First-principles data

tetragonal Au₂YSi₂ [P4/nmm, tetragonal]
functional: r²SCAN
Y 4d projected DOS at the Fermi level (states/eV per Y atom): 0.43
Au 5d projected DOS at the Fermi level (states/eV per Au atom): 0.098
Si 3p projected DOS at the Fermi level (states/eV per Si atom): 0.27